First-principles data

## Sc$_4$Se$_3$S (Cmmm)
DFT-PBEsol results
formation energy per atom: -1.8 eV atom⁻¹

## Ti$_4$WC$_5$ (C2/m)
isotropic Eliashberg theory in r2SCAN results
r2SCAN-based critical temperature within the isotropic Migdal–Eliashberg formalism: 2.1 K

## Cu$_2$InGaSe$_4$ (I-4)
DFT-r2SCAN results
magnetic moment: 0.0 μB per atom

## Zn$_3$Mo$_2$O$_9$ (P2$_1$/m)
r2SCAN+U results
bulk modulus B: 52 GPa